DFT results

## NbW7 (P4/mmm, No. 123), point defect Hf_Nb, on 1 of 4 sublattice sites
BLYP results
remark: doubtful: it includes the strain energy of another functional's geometry
energy of substitution: 0.09 eV